With GGA-PBEsol, we obtain for the (010) surface plane of brookite TiO2 (slab thickness = 4.6 Å) an EA of 4.83 eV. As measured, TiO2 (phase not stated) has an electron affinity of 3.9 eV.
Calculations on a (110) thin film of InAs (thickness ≈ 9 Å, N substituted for the outermost As) with GGA-PBE yield an EA of 4.62 eV.
With GGA-PBE, we obtain for the (11-20) surface plane of CuInSSe in P3m1 (slab thickness = 4.0 Å) an EA of 4.09 eV.
Calculations on the (001) surface plane of stishovite (SiO2) (slab thickness = 6.7 Å) with GGA-PBE yield an EA of 4.29 eV. Measurements on SiO2 (amorphous) find an electron affinity of 0.9 eV (300 K, approximate).
With HSE06@PBE, we obtain for the (11-20) surface plane of TlBiSeTe in R3m (slab thickness = 8.7 Å) an EA of 3.53 eV.
With DFT-LDA, we obtain for a (001) thin film of LiF (roughly 10 angstroms thick) an EA of 0.92 eV.
Calculations on a (001) thin film of ZrO2 (roughly 14 angstroms thick) with vdW-DF-cx yield an EA of 2.71 eV.
Calculations on a sheet of MoS2 with rVV10 yield an EA of 4.44 eV.
Calculations on a sheet of In3TeSeS in Cm (1 layer) with r2SCAN+D4 yield an EA of 4.13 eV.
With revPBE+D3(BJ), we obtain for the (11-20) surface plane of A7 Sb (slab thickness = 6.6 Å) an EA of 4.08 eV.
With HSE, we obtain for a (100) film of ZrTiO4 (about 10 Å thick) an EA of 3.44 eV.
Calculations on the (110) surface plane of thortveitite-type In2Ge2O7 (slab thickness = 10.6 Å) with optB86b-vdW yield an EA of 6.11 eV.